Calculated properties

Formula & Symmetry & System & experiment & Method & Remark & Result \\
\hline
MgZn4S5 & P3m1 & - & - & r2SCAN & - & electron density-of-states effective mass 0.21 mₑ; hole DOS mass 1.84 mₑ; closest approach in energy of the next band to the lowest conduction band in the vicinity of the CBM 0.16 eV; electron effective mass in the lightest direction 0.22 mₑ; maximum directional electron effective mass 0.23 mₑ; energy of the lowest opposite-spin conduction state above the conduction band minimum 0.00 eV \\
LiAlMo2O8 (lithium aluminum molybdate) & P-1 & - & - & r2SCAN+rVV10 & - & formation energy per atom -2.5 eV per atom \\
CdAlSbTe & Pca2_1 & - & - & HSE06 & - & calculated band-gap energy 1.9 eV \\
Rb2NpF6 & Cmcm & - & - & r2SCAN & - & calculated band-gap energy 1.6 eV \\
V8C7 & P4332 & dilute Zr solute & - & r2SCAN & - & solution energy of Zr -0.66 eV; solution energy of Zr at the solubility limit 1.34 eV; Zr-induced volume change per dopant atom 7.3 Å3 \\
Fe4Co5Ge(0 0 1) surface & C2/m & - & - & r2SCAN & - & surface formation energy 2.5 J m-2 \\
Rb3K3Se2S4 & P-62m & - & - & r2SCAN+rVV10 & - & net magnetization 0.0 μ_B/atom \\
Ba2PtGa & R3m & - & - & r2SCAN+rVV10 & - & calculated band-gap energy 0.0 eV \\
Cu5Au4Al & P-1 & - & - & r2SCAN & - & net magnetization 0.0 μ_B/atom \\
Y4Si3(1 0 0) surface & I-43d & alternative slab cut & - & r2SCAN & - & surface formation energy 1.4 J m-2 \\
LaScO3 (lanthanum scandate) & R-3c & (11-20) surface & - & r2SCAN & - & surface formation energy 1.2 J m-2 \\
In2TiO5 (indium titanate) & Pnma & - & - & HSE06 & - & calculated min. direct gap 3.77 eV \\
YCrOSe2 & C2/m & - & - & r2SCAN & - & compression modulus 101 GPa \\
Ba2Zn3Ge5 & Ibam & - & - & r2SCAN & - & net magnetization 0.0 μ_B/atom \\
Ta3Al2Si4(1 1 0) surface & C2 & - & - & r2SCAN & - & surface formation energy 2.2 J m-2 \\
K24Ag7MgF48 & P-1 & - & - & r2SCAN & - & volume per atom 16 A^3/atom \\
Ta6MoFe & I4/mmm & - & - & r2SCAN & - & volume per atom 17 A^3/atom \\
ScSbTe3 & R3m & - & - & r2SCAN+rVV10 & - & volume per atom 31 A^3/atom \\
Zn2TeSe & R3m & - & ZnSe0.5Te0.5 (alloy, F-43m): band gap = 2.3 eV & QSGW with the vertex & - & bandgap E_g (QSGW + vertex) 1.99 eV; vertex-corrected QSGW direct band gap 1.99 eV \\
Fe7Al & P4/mmm & - & - & r2SCAN & - & highest magnetic moment on any atom 2.95 Bohr magnetons; saturation magnetisation μ_0M_s 2.21 T; abs((N_↑ − N_↓)/(N_↑ + N_↓)) at E_F 52 %; energy advantage of parallel spin alignment over the best alternative arrangement 46.5 meV per magnetic atom \\
Ni3Si2O5(OH)4 (nickel silicate hydroxide) & P31m & - & - & r2SCAN+U+rVV10 & - & interlayer slip barrier per unit area 2.50 meV Å⁻² \\
perovskite NdVO3 & - & - & - & HSE06 & 4f levels left out & calculated min. direct gap 2.81 eV \\
Heusler Pd2TiIn(3 3 1) surface & - & - & - & r2SCAN & - & WF 4.0 eV \\
SrGaTaO5 & C2/c & - & - & r2SCAN & - & shear modulus 51 GPa; E-modulus 134 GPa \\